1. the reaction MoCp2Cl2* + BH2* → MoCp2Cl* + BH2Cl* on Mo(110): rev-vdW-DF2 (remark: this method missed its lab check; the barrier may be far too high, as the path may not begin at the reactant's lowest pose) activation energy E<sub>a</sub> (reference: reactants adsorbed separately) 1.74 eV